We ran r2SCAN+rVV10 on the point defect Cr_{W} (site 2 of 2) in NbW2SnS8 in P3m1 (1 in 6) (remark: doubtful: the cells may be in different spin or electronic states, so their differences needn't come from the stated change) and found that its near-Fermi-level density of states (DOS, window half-width ≈ 0.4 eV) is 0.163 states/eV per atom and its net spin magnetization integrated over the cell is 2.489 μB.
We ran r²SCAN on the point defect Cr_{Mn} in tetragonal MnV2O4 in I41/amd (1 in 4) (remark: not the ground state) and found that its near-Fermi-level density of states (DOS, window half-width ≈ 0.4 eV) is 0.413 states/eV per atom, its spin polarization near E_F is 98.86 %, its net spin magnetization integrated over the cell is 35 μB and its maximum local spin moment is 4.169 μB.
We ran r²SCAN on orthorhombic Mo2C and found that its near-Fermi-level density of states (DOS, window half-width ≈ 0.4 eV) is 0.549 states/eV per atom.
When the point defect O_{i} (q = 0) in Sr4CaAl9 in R-3m (28-atom cell) is calculated with HSE06, the near-Fermi-level density of states (DOS, window half-width ≈ 0.4 eV) is 0.332 states/eV per atom.
We ran HISS on Nb substituting for Ta in TaRhNiZn in I-4m2 (1 in 8) (remark: doubtful: the average over energy may be far from the value at the Fermi level itself, and can even change the other way) and found that its near-Fermi-level density of states (DOS, window half-width ≈ 0.4 eV) is 0.222 states/eV per atom.
When Zr3Fe in P4/mmm is calculated with PBEsol, the near-Fermi-level density of states (DOS, window half-width ≈ 0.4 eV) is 1.122 states/eV per atom, the spin polarization near E_F is 0.81 % and the maximum local spin moment is 0.724 μB.
When the point defect P_{Sb} (site 5 of 5) in Ga8As3Sb5 in P1 (1 in 10) is calculated with r²SCAN, the near-Fermi-level density of states (DOS, window half-width ≈ 0.4 eV) is 0.036 states/eV per atom.
When BaZn5 in Cmcm is calculated with HISS, the near-Fermi-level density of states (DOS, window half-width ≈ 0.4 eV) is 0.332 states/eV per atom.
When SrIrZnO5 in C2/c is calculated with PBEsol, the near-Fermi-level density of states (DOS, window half-width ≈ 0.4 eV) is 0.605 states/eV per atom, the spin polarization near E_F is -4.80 % and the maximum local spin moment is 0.548 μB.
When the point defect V_{Si} (q = 0) (8-fold site) in SrRh4Si3 in P4/mmm (32-atom cell) is calculated with HSE06, the near-Fermi-level density of states (DOS, window half-width ≈ 0.4 eV) is 0.299 states/eV per atom.
We ran PBEsol on the point defect V_{Si} (q = 0) in Zr3C2Si in P63/mmc (36-atom cell) and found that its near-Fermi-level density of states (DOS, window half-width ≈ 0.4 eV) is 0.316 states/eV per atom.
When the point defect V_{Mo} (q = 0) (site 4 of 4) in TaWMo4P6 in P1 (36-atom cell) is calculated with HSE12s, the near-Fermi-level density of states (DOS, window half-width ≈ 0.4 eV) is 0.337 states/eV per atom.
When Hf4Ir4Co4ZnIn3 in P-43m is calculated with PBEsol, the near-Fermi-level density of states (DOS, window half-width ≈ 0.4 eV) is 0.450 states/eV per atom, the spin polarization near E_F is 26.68 % and the maximum local spin moment is 0.819 μB.
We ran TM on the point defect Ni_{Cr} in cubic CuCr2O4 (25% Ni) and found that its near-Fermi-level density of states (DOS, window half-width ≈ 0.4 eV) is 0.501 states/eV per atom, its spin polarization near E_F is 97.75 %, its net spin magnetization integrated over the cell is 8 μB and its maximum local spin moment is 2.516 μB.
When Ti3IrRhIn3 in P-6 is calculated with HSE06, the near-Fermi-level density of states (DOS, window half-width ≈ 0.4 eV) is 0.297 states/eV per atom.
When MgLa2Zn3Al4 in P-4m2 is calculated with r²SCAN, the near-Fermi-level density of states (DOS, window half-width ≈ 0.4 eV) is 0.312 states/eV per atom.
When the point defect Ta_{Nb} (q = 0) (site 1 of 2) in Ta4Nb2C3 in P3m1 (36-atom cell) is calculated with r²SCAN, the near-Fermi-level density of states (DOS, window half-width ≈ 0.4 eV) is 0.277 states/eV per atom.
We ran r²SCAN on the point defect Al_{Au} (q = 0) (site 3 of 3) in Ba2Au4AlGe3 in P-4m2 (30-atom cell) and found that its near-Fermi-level density of states (DOS, window half-width ≈ 0.4 eV) is 0.420 states/eV per atom.
We ran r²SCAN on the point defect V_{Mo} (q = 0) (site 1 of 4) in WMo7 in P4/mmm (32-atom cell) (remark: doubtful) and found that its near-Fermi-level density of states (DOS, window half-width ≈ 0.4 eV) is 0.564 states/eV per atom.
When Sn substituting for Ga in BaGa in I4/mmm (25% Sn) is calculated with optB88-vdW (remark: doubtful: the cells may differ in a second way, such as a distortion that only some of them made, so their differences needn't come from the stated change), the near-Fermi-level density of states (DOS, window half-width ≈ 0.4 eV) is 0.707 states/eV per atom.
When the point defect W_{Nb} (5-fold site) in Ba2Nb5O9 in P4/mmm (1 in 10) is calculated with r²SCAN (remark: doubtful), the near-Fermi-level density of states (DOS, window half-width ≈ 0.4 eV) is 0.202 states/eV per atom.
We ran optB88-vdW on the point defect Pb_{Al} in Ti4AlCN2 in P63/mmc (25% Pb) and found that its near-Fermi-level density of states (DOS, window half-width ≈ 0.4 eV) is 0.438 states/eV per atom.
When the point defect V_{Cu} (q = 0) (3-fold site) in Ca2LaCu4Si4 in Immm (33-atom cell) is calculated with HISS, the near-Fermi-level density of states (DOS, window half-width ≈ 0.4 eV) is 0.334 states/eV per atom.
When CdSn2S3 in Imm2 is calculated with rVV10, the near-Fermi-level density of states (DOS, window half-width ≈ 0.4 eV) is 0.070 states/eV per atom.
We ran rev-vdW-DF2 on the point defect V_{Y} (q = 0) in YRuGa in P-6m2 (36-atom cell) and found that its near-Fermi-level density of states (DOS, window half-width ≈ 0.4 eV) is 0.656 states/eV per atom.
When Ru5Ni3Ir3Co in Imm2 is calculated with PBEsol, the near-Fermi-level density of states (DOS, window half-width ≈ 0.4 eV) is 1.288 states/eV per atom, the spin polarization near E_F is -8.11 %, the maximum local spin moment is 1.222 μB and the mixing enthalpy with respect to Immm Ru5Ir6Co and Immm Ru5Ni6Co is 2.993 meV per atom.
When the point defect Pt_{Rh} in Nb6WRh in I4/mmm (1 in 4) is calculated with HSE06, the near-Fermi-level density of states (DOS, window half-width ≈ 0.4 eV) is 0.579 states/eV per atom.
We ran PBEsol on the point defect v_{V} (q = 0) in VMo2CrN4 in P3m1 (32-atom cell) and found that its near-Fermi-level density of states (DOS, window half-width ≈ 0.4 eV) is 0.513 states/eV per atom, its spin polarization near E_F is 3.55 %, its net spin magnetization integrated over the cell is 0.698 μB and its maximum local spin moment is 1.338 μB.
We ran HSE03 on the point defect V_{P} (q = 0) in Ba2ScP2 in C2/c (30-atom cell) and found that its near-Fermi-level density of states (DOS, window half-width ≈ 0.4 eV) is 0.639 states/eV per atom.
We ran HSE06 on vanadium on the niobium site (7-fold site) in Nb5Te4 in I4/m (1 in 15) and found that its near-Fermi-level density of states (DOS, window half-width ≈ 0.4 eV) is 0.461 states/eV per atom.
We ran r2SCAN+SOC on Sr2IrRh4Sb3 in P-4m2 and found that its near-Fermi-level density of states (DOS, window half-width ≈ 0.4 eV) is 0.661 states/eV per atom.
We ran HSE06 on Ga substituting for In in Sr6In2NF in Fm-3m (1 in 8) and found that its near-Fermi-level density of states (DOS, window half-width ≈ 0.4 eV) is 0.516 states/eV per atom.